{"formula": "gaseous NF2", "case": "name: nitrogen difluoride", "xc": "ωB97X-D3(BJ)", "distance from central N to ligand F [Å]": 1.342, "θ_F-N-F [°]": 103}